crystal & space group & system & theory & remark & D(E) averaged from about 0.4 eV below to about 0.4 eV above E$_{F}$ [states/eV per atom] \\
\hline
Mn$_{16}$SnGe & C2/m & - & LDA & doubtful: the average over energy may be far from the value at the Fermi level itself, and can even change the other way & 1.248 \\
Sn$_{3}$Si$_{4}$C$_{5}$ & P3m1 & on the lattice of Ge3Si4C5 & HSE06 & - & 0.207 \\